DFT results

Q: What does HSE06+D3(BJ) give for monoclinic RhSeSO$_8$ (Cm) (at 2 GPa)?
A: The magnetic moment per atom is 0.09 μB/atom.

Q: What does PBEsol+D3(BJ) give for trigonal Ba$_2$PbS$_3$ (P$\bar{3}$m1)?
A: The Voigt–Reuss–Hill shear modulus is 28.97 GPa, the Young's modulus E in the Hill approximation is 74.56 GPa, the stiffness matrix element C11 is 94.67 GPa, the stiffness matrix element C12 is 31.34 GPa and the stiffness matrix element C13 is 47.88 GPa.

Q: What does r2SCAN+D3(BJ) give for trigonal ordered PtS$_{1.5}$Te$_{0.5}$ (P3m1)?
A: The stiffness matrix element C33 is 25.52 GPa, the stiffness matrix element C44 is 25.25 GPa and the ν$_H$ is 0.223.

Q: What does PET-MAD-S 1.6 (machine-learned potential) give for orthorhombic CaLaInSn (Amm2) (remark: without LO-TO splitting)?
A: The top zone-centre optical mode is 158 cm-1.

Q: What does DFT (PBEsol) give for rhombohedral ScPd$_2$Ga$_4$ (R$\bar{3}$m)?
A: The DOS within ~0.2 eV of E$_F$ is 0.331 states/eV per atom.

Q: What does MS1 give for rhombohedral Sc$_6$MoO$_{12}$ (R$\bar{3}$)?
A: The heat of formation is -3.38 eV atom⁻¹.

Task: estimate the N12-SX result for triclinic C$_{12}$H$_{12}$Br$_2$Cl$_2$CuN$_2$ (P$\bar{1}$) (+1.5% biaxial strain in the (001) plane).
Answer: calculated VBM–CBM gap 2.96 eV

Q: What does hybrid DFT (HSE06) give for triclinic In$_2$Ga$_2$Sn$_3$ (P$\bar{1}$)?
A: The calculated VBM–CBM gap is 0.00 eV.

Task: estimate the AM05+U result for rhombohedral AuCuO$_2$ (R$\bar{3}$m) (on the lattice of YCuO2).
Answer: DOS within ~0.2 eV of E$_F$ 0.534 states/eV per atom and avg. Fermi velocity v$_F$ 2.801 10⁵ m/s

Q: What does PET-OMat-S (machine-learned potential) give for orthorhombic Ba$_2$Ca$_2$ZnCu (Amm2)?
A: The atomic volume is 37.4 Å³/atom.

Task: estimate the r2SCAN+D3(BJ) result for rhombohedral LaClAt$_2$ (R3m) (+3% biaxial strain in the (0001) plane, other dimensions held).
Answer: harmonic average of the effective mass of holes over crystal directions 0.584 m_e, strain energy per atom 17.10 meV per atom and half-trace of the in-plane stress tensor (compression negative) 2.232 GPa

Task: estimate the DFT (r2SCAN) result for tetragonal LaAu$_2$Li$_2$ (I4/mmm) (+1.6% biaxial strain in the (001) plane).
Answer: atomic volume 21.5 Å³/atom

Task: estimate the WC result for rhombohedral Mg$_3$HgZn$_3$O$_7$ (R3m) (remark: doubtful: the gap is so narrow that the bands may be crossed or inverted).
Answer: calculated VBM–CBM gap 0.13 eV

Task: estimate the OFR2 result for rhombohedral RuCo$_4$NiGa$_2$ (R$\bar{3}$m).
Answer: DOS within ~0.2 eV of E$_F$ 0.620 states/eV per atom, electron spin polarization in an energy window around E$_F$ -30.68 % and largest local magnetic moment (spin contribution) 1.500 Bohr magnetons

Q: What does GAM give for orthorhombic BSc$_3$N$_4$ (Imm2)?
A: The effective mass of electrons is 0.46 m_e.

Q: What does DFT (r2SCAN) give for cubic Ba$_2$ZnSeO$_6$ (Fm$\bar{3}$m)?
A: The atomic volume is 12.7 Å³/atom.